{"compound": "tetragonal Cu4Sr2AsP3", "space_group": "P-4m2", "method": "DFT-r2SCAN", "states at the Fermi level per eV per atom of its element (Sr 4d)": 0.14, "states at the Fermi level per eV per atom of its element (Cu 3d)": 0.21, "states at the Fermi level per eV per atom of its element (As 4s)": 0.039, "states at the Fermi level per eV per atom of its element (As 4p)": 0.45, "states at the Fermi level per eV per atom of its element (P 3p)": 0.48}
{"compound": "orthorhombic Ba2GeSe4", "space_group": "Ama2", "method": "r²SCAN+rVV10", "hole mass (along c) [m_e]": 1.2, "hole mass (along a) [m_e]": 1.4, "hole mass (along b) [m_e]": 1.8}
{"compound": "LaY2Pt", "space_group": "Cmcm", "method": "DFT-r2SCAN", "net spin moment (with spin-orbit coupling) [μB per formula unit]": 1.05}
{"compound": "hexagonal intermetallic YbGaAl", "space_group": "P6_3/mmc", "method": "DFT-r2SCAN", "absorption of a small sphere in water (400 to 700 nm) [μm²/μm³]": 16, "absorption of a small sphere in water (700 to 1350 nm) [μm²/μm³]": 7.1}
{"compound": "rhombohedral intermetallic LaMgPdCu", "space_group": "R3m", "method": "DFT-r2SCAN", "resistivity times mean free path along worst axis [×10⁻¹⁶ Ω m²]": 27.0}
{"compound": "triclinic C13H14O3S", "space_group": "P-1", "method": "r²SCAN+rVV10", "theoretical least direct gap [eV]": 3.62}
{"compound": "hexagonal YRh6P4 (yttrium rhodium phosphide)", "space_group": "P-6", "method": "DFT-r2SCAN", "unscreened plasma energy of free electrons [eV]": 2.13, "least unscreened plasma energy over polarisations [eV]": 1.54, "lowest plasmon [eV]": 21.54, "sunlight absorbed by an opaque piece [%]": 49, "daylight through a 10 nm film [%]": 20, "width of hyperbolic range [eV]": 0.00}
{"compound": "tetragonal intermetallic V4Mo3Ir", "space_group": "P4/mmm", "method": "DFT-r2SCAN", "interband ε2 (3 eV)": 26, "interband ε2 (5 eV)": 12}
{"compound": "BaCaVF7", "space_group": "P21/c", "method": "r²SCAN+U", "other spins edge below the valence band top [eV]": 2.79, "other spins edge above the conduction band bottom [eV]": 1.24}
{"compound": "cubic intermetallic Gd2MgTl", "space_group": "Fm-3m", "method": "DFT-r2SCAN", "interband ε2 (3 eV)": 12, "interband ε2 (5 eV)": 5.2}
{"compound": "C29H32N4O4", "space_group": "I-4", "method": "r²SCAN+rVV10 shifted to the HSE06 gap", "refractive index at 589 nm (across c)": 1.75, "refractive index at 589 nm (along c)": 1.85}
{"compound": "tetragonal intermetallic Ca2NiGa7", "space_group": "P-4m2", "method": "DFT-r2SCAN", "nearest neighbours (Ga–Ga) [Å]": 2.48, "nearest neighbours (Ni–Ga) [Å]": 2.48, "nearest neighbours (Ca–Ga) [Å]": 3.18}
{"compound": "orthorhombic intermetallic ScHfNi10", "space_group": "Pmmm", "method": "DFT-r2SCAN", "nearest neighbours (Ni–Ni) [Å]": 2.32, "nearest neighbours (Hf–Ni) [Å]": 2.70, "nearest neighbours (Sc–Ni) [Å]": 2.71}
{"compound": "monoclinic CuBiSrOSe2", "space_group": "P2_1/m", "method": "r²SCAN shifted to the HSE06 gap + spin-orbit coupling", "refractive index at 589 nm (at 42° from c)": 2.66, "refractive index at 589 nm (along b)": 3.60, "refractive index at 589 nm (at 18° from a)": 4.30}
{"compound": "monoclinic intermetallic AgAu7Ga3", "space_group": "C2/m", "method": "DFT-r2SCAN", "states at the Fermi level per eV per atom of its element (Ag 4d)": 0.052, "states at the Fermi level per eV per atom of its element (Au 5d)": 0.089, "states at the Fermi level per eV per atom of its element (Ga 4s)": 0.12, "states at the Fermi level per eV per atom of its element (Ga 4p)": 0.38}
{"compound": "monoclinic CsWBr6 (cesium tungsten bromide)", "space_group": "C2/c", "method": "DFT-HSE06", "theoretical band gap [eV]": 1.1}
{"compound": "LaRu2B2", "space_group": "Fddd", "method": "DFT-r2SCAN", "electrons per atom (filled shells, La 5d)": 1.9, "band centre from the Fermi level (filled shells, La 5d) [eV]": -2.70, "electrons per atom (filled shells, La 4f)": 0.2, "band centre from the Fermi level (filled shells, La 4f) [eV]": -1.63, "electrons per atom (filled shells, Ru 4d)": 7.2, "band centre from the Fermi level (filled shells, Ru 4d) [eV]": -2.52}
{"compound": "YAu3Al7", "space_group": "R-3c", "method": "DFT-r2SCAN", "electrons per atom (filled shells, Y 4d)": 2.2, "band centre from the Fermi level (filled shells, Y 4d) [eV]": -2.47, "electrons per atom (filled shells, Au 5d)": 9.5, "band centre from the Fermi level (filled shells, Au 5d) [eV]": -6.15, "electrons per atom (filled shells, Al 3p)": 2.3, "band centre from the Fermi level (filled shells, Al 3p) [eV]": -3.84}
{"compound": "monoclinic K2ZnS2O8", "space_group": "P2_1/c", "method": "DFT-r2SCAN", "distance to the next valence band [eV]": 0.00}
{"compound": "cubic Rb2LiMoF6 (rubidium lithium molybdenum fluoride)", "space_group": "Fm-3m", "method": "r²SCAN+U", "distance to the next valence band of its spin [eV]": 0.01}
{"compound": "hexagonal K2ThF6 (potassium thorium fluoride)", "space_group": "P-62m", "method": "DFT-r2SCAN", "field gradient Vzz (K) [×10²¹ V/m²]": 2.04, "field gradient's asymmetry (K)": 0.00, "quadrupole coupling size (K) [MHz]": 2.97, "highest NQR line (K) [MHz]": 1.48, "field gradient Vzz (Th) [×10²¹ V/m²]": -6.94, "field gradient's asymmetry (Th)": 0.00}
{"compound": "LiCo5Se8", "space_group": "F-43m", "method": "DFT-r2SCAN", "volume [Å³ per atom]": 18}
{"compound": "orthorhombic Cr2CoC (chromium cobalt carbide)", "space_group": "Pnma", "method": "DFT-r2SCAN", "remark": "metallic, and in good metals electrons carry most of the heat", "bulk over shear modulus": 1.47, "longitudinal sound speed [km/s]": 6.78, "transverse sound speed [km/s]": 4.05, "mean sound speed [km/s]": 4.48, "Debye temperature [K]": 619, "minimum lattice thermal conductivity [W/(m K)]": 1.8}
{"compound": "trigonal CuRhF6 (copper rhodium fluoride)", "space_group": "P-31c", "method": "DFT-r2SCAN", "effective density of valence states at 300 K [per cm³]": 1.8e+20, "distance to the next valence band of its spin [eV]": 0.00, "distance to the valence top of the other spin [eV]": 0.30}
{"compound": "monoclinic ZnCrO5P", "space_group": "C2/c", "method": "r²SCAN+U", "mean Bader basin volume (Zn) [Å³]": 10.9, "mean Bader basin volume (Cr) [Å³]": 7.7, "mean Bader basin volume (P) [Å³]": 2.9, "mean Bader basin volume (O) [Å³]": 13.7}
{"compound": "Pt5Ge2", "space_group": "C2/c", "method": "DFT-r2SCAN", "remark": "metallic, and in good metals electrons carry most of the heat", "electronic thermal conductivity by Wiedemann Franz at 300 K [W/(m K)]": 17, "bulk over shear modulus": 3.52, "longitudinal sound speed [km/s]": 4.03, "transverse sound speed [km/s]": 1.83, "mean sound speed [km/s]": 2.06, "Debye temperature [K]": 243, "minimum lattice thermal conductivity [W/(m K)]": 0.67}
{"compound": "orthorhombic Sr2VN3 (strontium vanadium nitride)", "space_group": "Cmcm", "method": "DFT-r2SCAN", "r2SCAN gap without the coupling [eV]": 1.13}
{"compound": "K2NpSbO6", "space_group": "Fm-3m", "method": "DFT-r2SCAN", "electron density of states mass [m_e]": 2.2, "effective density of conduction states at 300 K [per cm³]": 8.3e+19, "distance to the next conduction band of its spin [eV]": 0.55, "distance to the conduction bottom of the other spin [eV]": 1.06, "hole mass [m_e]": 2.6, "hole density of states mass [m_e]": 1.6}
{"compound": "MgCu2Ga", "space_group": "P63/mmc", "method": "DFT-r2SCAN", "mean Bader charge (Mg) [e]": 1.60, "mean Bader charge (Cu) [e]": -0.74, "mean Bader charge (Ga) [e]": -0.11}
{"compound": "Ti5Ga2Sn", "space_group": "I4/mcm", "method": "DFT-r2SCAN", "states at the Fermi level per eV per atom of its element (Ti 3d)": 0.91, "states at the Fermi level per eV per atom of its element (Ga 4s)": 0.013, "states at the Fermi level per eV per atom of its element (Ga 4p)": 0.20, "states at the Fermi level per eV per atom of its element (Sn 5s)": 0.005, "states at the Fermi level per eV per atom of its element (Sn 5p)": 0.067}
{"compound": "TaTe2", "space_group": "P63/mmc", "method": "r²SCAN+rVV10", "nearest neighbours (Ta–Te) [Å]": 2.79}
{"compound": "tetragonal Ta2La3O2N5", "space_group": "I4/mmm", "method": "DFT-r2SCAN", "bulk modulus [GPa]": 204}